First-principles data

- intermetallic Sc4RuCo (I422): HSE (remark: doubtful: it includes the strain energy of another functional's geometry) formation enthalpy -0.31 eV/atom
- Hf3PtS4Te4 (P2/m), free-standing 2D crystal, number of layers: 1: rVV10 formation enthalpy -0.77 eV/atom